{"formula": "Cd6SSe4Te", "sg": "P3m1", "xc": "PBEsol", "mass density [g/cm3]": 5.556, "⟨dNN⟩ [Å]": 2.625, "cell parameter a [Å]": 4.324, "c-axis lattice parameter [Å]": 21.23, "mean Cd-site bond distance (CN = 4) [Å]": 2.652}
{"formula": "Ir3Ge7", "sg": "Im-3m", "case": "+0.5% uniaxial strain along [001]", "xc": "r²SCAN", "mass density [g/cm3]": 10.89, "⟨dNN⟩ [Å]": 2.541, "d_min(Ge–first shell) [Å]": 2.497, "distance from Ge to its farthest first-shell neighbor [Å]": 2.596, "average strain perpendicular to the loading direction [%]": -0.127}